Calculated properties

* reaction in which Br2 in water oxidizes the indium–phosphorus bond of the InP model cluster InCl2(H2O)-PH2, 3 extra explicit H2O, [etchant] = 1 M, multistep oxidation pathway: LC-ωPBE-D3(BJ)/SMD//B3LYP-D4 (remark: this method missed its lab check; includes the metal's uptake of water; the metal may hold too few waters) complexation free energy at 25 °C (reactant complex minus separated reactants) 13.7 kJ/mol, Gibbs energy of the intermediate relative to the separated reactants (with the bond whole and no new group other than water on the metal after the oxidant has split, 25 °C) -173.4 kJ/mol, Gibbs free energy of the product complex relative to the separated reactants at 25 °C -254.8 kJ/mol
* aqueous cleavage of the Si-Si bond of Si(SiH3)(PH2)(OH)-SiH3 (a cluster model of silicon with phosphorus) by HF2⁻, associative attack at 1 molar etchant, with 3 more water molecules included explicitly: LC-ωPBE-D3(BJ)/SMD//B3LYP-D4 (remark: this method missed its lab check) complexation free energy at 25 °C (reactant complex minus separated reactants) 22.3 kJ/mol, free energy of TS1 with respect to the isolated reactants at 25 °C (Si–F formation with 2 H transfers) 57.1 kJ/mol, free energy ΔG of the reaction intermediate referenced to infinitely separated reactants (adduct, 25 °C) 46.8 kJ/mol, Gibbs free energy of TS2 (Si–Si cleavage with 3 H transfers) relative to the separated reactants at 25 °C 96.8 kJ/mol, Gibbs free energy of the product complex relative to the separated reactants at 25 °C -78.8 kJ/mol
* the aqueous cleavage of the Si-O bond of Si(CH3)-O at a corner of the cage Si4O6, whose other corners bear H (a cluster model of a low-k organosilicate) by acid hydrolysis with H3O⁺, 3 further explicit waters, etchant at 1 mol/L, direct path with no adduct: ωB97M-V/SMD//B3LYP-D4 (remark: this method missed its lab check; probably too high, as the hydronium must stay beside the bond) complexation free energy at 25 °C (reactant complex minus separated reactants) 36.7 kJ/mol, free energy of activation (ΔG‡) measured from the separate reactants for replacing one Si-O bond by a new Si-O bond with 2 hydrogen transfers at 25 °C 78.9 kJ/mol, Gibbs free energy of the product complex relative to the separated reactants at 25 °C -14.0 kJ/mol
* Zn-O bond cleavage in Zn(OH)(H2O)2-OZn(OH)(H2O)2 (a cluster model for In, Ga, Zn or Sn oxides such as IGZO or ITO) by aqueous NH3, 3 added explicit waters, c(etchant) = 1 mol/L, via initial addition of the new group to the metal: r2SCAN-D4/SMD//B3LYP-D4 (remark: this method missed its lab check; includes the metal's uptake of water; the metal may hold too few waters; forms with a further bridge, which can be much lower, were left out) complexation free energy at 25 °C (reactant complex minus separated reactants) -16.4 kJ/mol, Gibbs energy of activation Δ‡G for TS1 measured from the isolated reactants (formation of the Zn-N bond, 25 °C) 11.0 kJ/mol, Gibbs free energy of the intermediate (bond intact, new non-water ligand on the metal) relative to the separated reactants at 25 °C -42.9 kJ/mol, ΔG‡(TS2) with respect to the separated reactants for Zn–O bond scission at 25 °C -7.2 kJ/mol, Gibbs free energy of the product complex relative to the separated reactants at 25 °C -29.6 kJ/mol
* aqueous cleavage of the Si-H bond of Si(NH2)3-H (a cluster model of hydrogen-rich nitride or polysilazane) by OH⁻, associative attack at 1 molar etchant, with 3 more water molecules included explicitly: DLPNO-CCSD(T)/CBS//B3LYP-D4 plus ωB97M-V/SMD solvation (remark: this method missed its lab check) complexation free energy at 25 °C (reactant complex minus separated reactants) 32.6 kJ/mol, G(TS1) − G(separated reactants) for Si–O bond formation with H transfer at 25 °C 67.9 kJ/mol, ΔG of the first intermediate (adduct) vs. separated reactants at 25 °C 28.2 kJ/mol, ΔG‡(TS2) with respect to the separated reactants for Si–H bond scission at 25 °C 62.0 kJ/mol, G_rel of intermediate 2 after bond scission and attachment of a new group to the center (25 °C, reference: separated reactants) 29.3 kJ/mol, TS3 free energy referenced to the free reactants (H transfer, 25 °C) 27.9 kJ/mol
* Ge(SiH3)2F-H + CH3CO3H reaction in water (Ge-H bond oxidation, SiGe cluster model), 3 extra explicit H2O, [etchant] = 1 M, multistep oxidation pathway: ωB97M-V/SMD//B3LYP-D4 (remark: this method missed its lab check) complexation free energy at 25 °C (reactant complex minus separated reactants) 18.5 kJ/mol, free energy ΔG of the reaction intermediate referenced to infinitely separated reactants (adduct, 25 °C) 18.6 kJ/mol, Gibbs free energy of the product complex relative to the separated reactants at 25 °C -370.4 kJ/mol
* wet-chemical oxidation of silicon by an aqueous HF/H2O2 mixture as modeled at the Si-Si bond of the Si(SiH3)(OH)2-SiH3 cluster, stepwise oxidation by 1 molar preassociated etchant with 3 added explicit waters: r2SCAN-D4/SMD//B3LYP-D4 (remark: this method missed its lab check) complexation free energy at 25 °C (reactant complex minus separated reactants) 10.0 kJ/mol, G(TS1) − G(separated reactants) for Si–O bond formation with H transfer at 25 °C 60.1 kJ/mol, free energy ΔG of the reaction intermediate referenced to infinitely separated reactants (adduct, 25 °C) 54.1 kJ/mol, Gibbs energy at 25 °C of the 2nd TS (forming bond Si–O, breaking bonds Si–Si and O–O, 2 hydrogen transfers) minus that of the separated reactants 42.3 kJ/mol, Gibbs free energy of the product complex relative to the separated reactants at 25 °C -535.3 kJ/mol
* the aqueous cleavage of the Al-N bond of Al(OH)2(H2O)-NHAl(OH)2(H2O) (a cluster model of AlN) by HCl, 3 further explicit waters, etchant at 1 mol/L, its parts already together, a path on which the metal first binds the new group: LC-ωPBE-D3(BJ)/SMD//B3LYP-D4 (remark: this method missed its lab check; includes the metal's uptake of water; the metal may hold too few waters; forms with a further bridge, which can be much lower, were left out) complexation free energy at 25 °C (reactant complex minus separated reactants) -33.3 kJ/mol, Gibbs energy of activation Δ‡G for TS1 measured from the isolated reactants (formation of the Al-Cl bond, 25 °C) -7.0 kJ/mol, Gibbs free energy of the intermediate (bond intact, new non-water ligand on the metal) relative to the separated reactants at 25 °C -19.3 kJ/mol, ΔG‡(TS2) with respect to the separated reactants for Al–N bond scission at 25 °C 21.5 kJ/mol, Gibbs free energy of the product complex relative to the separated reactants at 25 °C -62.1 kJ/mol
* aqueous cleavage of the Si-N bond of Si(NH2)2F-NHSiH3 (a cluster model of silicon nitride) by acetic acid, associative attack at 1 molar etchant, with 3 more water molecules included explicitly: ωB97M-V/SMD//B3LYP-D4 (remark: this method missed its lab check) complexation free energy at 25 °C (reactant complex minus separated reactants) 24.3 kJ/mol, Gibbs energy of activation Δ‡G for TS1 measured from the isolated reactants (formation of the Si-O bond, 25 °C) 30.6 kJ/mol, ΔG of the first intermediate (adduct) vs. separated reactants at 25 °C 5.7 kJ/mol, second-intermediate free energy referenced to the free reactants (adduct, 25 °C) -23.2 kJ/mol, Gibbs energy ΔG of transition state 3 (involving 2 hydrogen transfers) at 25 °C referenced to the reactants at infinite separation -8.6 kJ/mol, Gibbs free energy of the third intermediate (adduct) relative to the separated reactants at 25 °C -32.3 kJ/mol
* aqueous cleavage of the Si-O bond of Si(OH)2-O in the ring Si(OH)2O(Si(OH)2O) (a cluster model of strained SiO2) by HF2⁻, associative attack at 1 molar etchant, with 3 more water molecules included explicitly: ωB97M-V/C-PCM//B3LYP-D4 (remark: this method missed its lab check) complexation free energy at 25 °C (reactant complex minus separated reactants) -6.0 kJ/mol, Gibbs energy of activation Δ‡G for TS1 measured from the isolated reactants (formation of the Si-F bond, 25 °C) 10.9 kJ/mol, free energy ΔG of the reaction intermediate referenced to infinitely separated reactants (adduct, 25 °C) -46.9 kJ/mol, free-energy change from the separated reactants to the second transition state (Si–O bond scission accompanied by hydrogen transfer) at 25 °C -42.6 kJ/mol, Gibbs free energy of the product complex relative to the separated reactants at 25 °C -103.8 kJ/mol
* cleavage of the Si–Si bond in the Si cluster model Si(SiH3)F2-SiH3 by aqueous HF2⁻, associative attack at 1 molar etchant, with 3 more water molecules included explicitly: LC-ωPBE-D3(BJ)/SMD//B3LYP-D4 (remark: this method missed its lab check) complexation free energy at 25 °C (reactant complex minus separated reactants) 22.4 kJ/mol, ΔG of the first intermediate (adduct) vs. separated reactants at 25 °C 5.2 kJ/mol, Gibbs free energy ΔG at 25 °C of the second transition state, in which the Si–F bond forms and hydrogen is transferred, referenced to infinitely separated reactants 42.7 kJ/mol, second-intermediate free energy referenced to the free reactants (adduct, 25 °C) 36.4 kJ/mol, Gibbs energy of the third transition state relative to the separated reactants (Si-Si breaks, 25 °C) 84.2 kJ/mol, Gibbs free energy of intermediate 3 (bond cleaved, new group on the central atom) relative to the separated reactants at 25 °C 50.1 kJ/mol
* scission of the Si–N bond in a corner SiH-NH moiety of the Si4(NH)6 cage, a molecular model of silicon nitride with H substituents at the remaining corners, by aqueous OH⁻, associative attack at 1 molar etchant, with 3 more water molecules included explicitly: ωB97M-V/C-PCM//B3LYP-D4 (remark: this method missed its lab check) complexation free energy at 25 °C (reactant complex minus separated reactants) 30.0 kJ/mol, Gibbs energy of activation Δ‡G for TS1 measured from the isolated reactants (formation of the Si-O bond, 25 °C) 44.9 kJ/mol, free energy ΔG of the reaction intermediate referenced to infinitely separated reactants (adduct, 25 °C) 18.1 kJ/mol, free-energy change from the separated reactants to the second transition state (Si–N bond scission accompanied by hydrogen transfer) at 25 °C 35.1 kJ/mol, Gibbs free energy of the product complex relative to the separated reactants at 25 °C -92.1 kJ/mol
* aqueous cleavage of the Ge-Ge bond of GeH3-GeH3 (a cluster model of germanium) by HF, 3 additional explicit water molecules, 1 M etchant, direct pathway without adduct formation: ωB97M-V/C-PCM//B3LYP-D4 (remark: this method missed its lab check) complexation free energy at 25 °C (reactant complex minus separated reactants) 40.8 kJ/mol, ΔG‡ relative to separated reactants (Ge-F forming, Ge-Ge breaking, 4 H transfers, 25 °C) 165.8 kJ/mol
* aqueous-phase Si-N cleavage by HF + AcOH in Si(OH)3-N(SiH3)2 (SiN cluster model), explicit solvation by 3 extra waters, 1 molar etchant in preassociated form, associative channel: ωB97M-V/SMD//B3LYP-D4 (remark: this method missed its lab check) complexation free energy at 25 °C (reactant complex minus separated reactants) 16.1 kJ/mol, Gibbs energy of activation Δ‡G for TS1 measured from the isolated reactants (formation of the Si-F bond, 25 °C) 54.8 kJ/mol, ΔG of the first intermediate (adduct) vs. separated reactants at 25 °C 28.9 kJ/mol, relative Gibbs energy of TS2 (2 H transfers, 25 °C, separated reactants = 0) 63.4 kJ/mol, second-intermediate free energy referenced to the free reactants (adduct, 25 °C) 10.9 kJ/mol, ΔG(TS3, Si–N cleavage) vs. separated reactants at 25 °C 18.0 kJ/mol
* splitting of GeH3-H at the Ge-H bond by F⁻ under aqueous conditions, 3 additional explicit water molecules, 1 M etchant, direct pathway without adduct formation: PBE0-D3(BJ)/SMD//B3LYP-D4 (remark: this method missed its lab check) complexation free energy at 25 °C (reactant complex minus separated reactants) 28.6 kJ/mol, free energy change at 25 °C from the separate reactants to the transition state for Ge-F bond making, Ge-H bond breaking and H transfer 161.1 kJ/mol, Gibbs free energy of the product complex relative to the separated reactants at 25 °C 50.3 kJ/mol
* Si-N bond breaking by H3PO4(aq) in SiCN modeled as a Si(NH2)3-NHSi(CH3)3 cluster, associative attack at 1 molar etchant, with 3 more water molecules included explicitly: ωB97M-V/SMD//B3LYP-D4 (remark: this method missed its lab check) complexation free energy at 25 °C (reactant complex minus separated reactants) -21.2 kJ/mol, Gibbs energy of activation Δ‡G for TS1 measured from the isolated reactants (formation of the Si-O bond, 25 °C) 1.2 kJ/mol, ΔG of the first intermediate (adduct) vs. separated reactants at 25 °C -7.2 kJ/mol, second-intermediate free energy referenced to the free reactants (adduct, 25 °C) -44.3 kJ/mol, Gibbs free energy of the third intermediate (adduct) relative to the separated reactants at 25 °C -56.6 kJ/mol, ΔG‡ of TS4 (H transfer) measured from the separated reactants at 25 °C -50.6 kJ/mol